Simulation summary

Formula	Symmetry	Case	Functional	Remark	Result
reaction AlHF2(g) + e⁻ → AlHF⁻(g) + F(g)	-	-	ωB97M-V//ωB97X-D3(BJ)	not checked against measurements	0 K thermochemical threshold energy 5.42 eV
short-circuited Al(001)/BaTiO3(001)/Al(001) capacitor with a tetragonal P4mm film	-	17 cation planes thick, ending in TiO2, fcc Al strained to fit the film, abrupt single-domain model	RPBE on r2SCAN+rVV10 geometries	not checked against measurements; carriers spilled into the film in r2SCAN+rVV10, so barriers and fields reflect a pinned band edge, not the interface	Ez in the film (+z along the out-of-plane polarization) 0.0 MV/cm
NiSi2	Fm-3m	interstitial H	RPBE + defect scattering theory	not checked against measurements; the real crystal may never be dilute in its defects; another form may be the real one	residual resistivity per atomic percent in the dilute limit 0.582 μΩ cm per at.%
dissociative (e,2e) reaction of gas-phase MoF5(OH) leading to neutral MoF4(OH) and the F⁺ ion	-	-	r2SCAN-D4//ωB97X-D3(BJ)	not checked against measurements	0 K thermochemical threshold energy 21.45 eV
H-covered, 2×2-reconstructed In0.5Ga0.5P(001) surface	-	reaction PH3(g) + H* → PH2* + H2(g) (exchange with a surface group; the molecule's H atom bonds to the surface group's H atom, and the rest of the molecule stays on the surface) at a surface P atom, one H adsorbed on each dimer, 1.28 nm² slab cell	ωB97M-V//r2SCAN+rVV10	not checked against measurements; one random arrangement of the alloy	forward reaction barrier from the adsorbed state 2.42 eV; apparent activation energy (TS relative to the separated reactants) 2.00 eV; Ea,rev (from adsorbed products) 1.35 eV; overall reaction barrier, maximum energy rise from any state to a subsequent state, including product desorption 2.42 eV
a-InGaZnO4 at a low density of 5.24 g/cm³	-	O atom (bonded to 1 In, 1 Ga and 1 Zn at 1.82 to 2.11 Å), pristine, quenched model 8	r2SCAN with semicore states	such values missed their lab check; a learned potential made the glass	oxygen-17 quadrupolar coupling C_Q 4.42 MHz
substitutional Zr on the Hf site in freestanding 1T-HfSe2 monolayer	-	-	r2SCAN+rVV10	a lower bound, as the guest's own compounds aren't counted; not checked against measurements	E^f[D^0] at the Hf-rich limit, with hcp Zr as the Zr reservoir -0.08 eV; E^f[D^0] at the Se-rich limit, with hcp Zr as the Zr reservoir -4.48 eV
gas-phase reaction Ga(NMe2)3 → GaH(NMe2)2 + MeN=CH2	-	-	r2SCAN-D4//PBE0-D3(BJ)	not checked against measurements	heat of reaction at 298 K (ΔH, negative if exothermic) 112.1 kJ/mol
α-aluminum oxide	R-3c	gold in an interstitial position, net magnetization 1 μB (q = 0), 0 μB (q = -1)	r2SCAN + one-dimensional multiphonon theory with HSE06 coupling	one charge is never the lowest (negative U); depends on where the coupling is taken; such values missed their lab check badly, and real capture can be far faster	electron-capture cross section of the 0 charge state at room temperature, direct multiphonon process 8.3e-17 cm²
an isolated pair of neutral Ge and Ru atoms	-	lowest electronic state found, spin-unrestricted	scalar-relativistic Hartree-Fock	unlike r2SCAN's	Nα − Nβ at R = 0.3 Å 2; Nα − Nβ at R = 0.35 Å 2; Nα − Nβ at R = 0.4 Å 2; Nα − Nβ at R = 0.9 Å 2; Nα − Nβ at R = 1 Å 2; Nα − Nβ at R = 1.1 Å 2
α-cristobalite SiO2(101) surface with 4.9 single silanol groups per nm²	-	Ta atom (in C6H21HfN3O4Ta; bonded to 4 O, and to 2 O of the surface) of the adsorbed product of the step Ta-O-H* + Hf(NMe2)4 → Ta-O-Hf(NMe2)3* + HNMe2 (earlier: TaCl5 binds at O-H and loses Cl as HCl, then H2O replaces the grafted group's Cl with OH, releasing HCl (four times)), surface coverage 0.61 nm⁻²	PBEsol ΔSCF on r2SCAN+rVV10 geometries	not checked against measurements; the product may have lower forms; less sure, as electrons probably drifted into a level that the hole pulls down; less sure for a transition metal in a compound	tantalum 4f7/2 core-electron binding energy shift (ΔCEBE) from Ta bonded to 5 Cl in gaseous TaCl5 -2.06 eV
a-In–Ga–Zn–O with cation ratio In:Ga:Zn = 1:3:6	-	O atom (neighbours Ga at 1.88 Å (which has 5 O), Zn at 2.00 Å (4 O), In at 2.11 Å (5 O); 2.81 Å from the defect) at interstitial H (charge -1; as H on metal; nearest metals Zn at 1.7 Å, In at 1.9 Å, Zn at 2.8 Å, Zn at 2.9 Å and Zn at 3.2 Å)	LAK ΔSCF on r2SCAN geometries	not checked against measurements; a learned potential made the glass; usually not the lowest form at this charge; without the cell's charged background, about 0.2 eV higher per unit of positive charge	O 1s XPS binding energy shift vs. the mean over O atoms in the defect-free film -0.70 eV
amorphous In-Ga-Zn oxide (In:Ga:Zn = 5:1:6)	-	In atom (bonded to 6 O; 3.16 Å from the defect) at interstitial H (charge -1; as H on metal; nearest metals Ga at 1.6 Å, Ga at 2.4 Å, Zn at 2.4 Å, Zn at 2.9 Å and In at 3.2 Å)	r²SCAN	such values missed their lab check, which had only other elements; a learned potential made the glass; usually not the lowest form at this charge; the sign means little, as η is near 1	C_Q (e²qQ/h) of ¹¹⁵In -237 MHz; EFG asymmetry parameter η 0.95
gaseous PtMe3	-	name: trimethylplatinum	binary-encounter-Bethe (BEB) theory on Hartree-Fock orbitals with an ωB97M-V threshold	not checked against measurements; Hartree-Fock's electronic state may differ from DFT's	electron-impact total ionization cross section (TICS) at 8 eV 0.0488 Å²; electron-impact total ionization cross section (TICS) at 10 eV 0.278 Å²; electron-impact total ionization cross section (TICS) at 12 eV 0.754 Å²; electron-impact total ionization cross section (TICS) at 15 eV 2.15 Å²; electron-impact total ionization cross section (TICS) at 20 eV 5.62 Å²; electron-impact total ionization cross section (TICS) at 30 eV 10.4 Å²
the reaction W(CH3NCH2)* → W* + CH3NCH2* on Si-terminated tetragonal WSi2(112)	-	-	rev-vdW-DF2	this method missed its lab check; an earlier saddle may be higher	forward barrier Ea,fwd, referenced to the adsorbed reactant 1.49 eV
2H-tungsten disulfide	P63/mmc	tungsten-site rhodium	DD-RSH-CAM	a charge may not be stable	highest stable charge state 1 e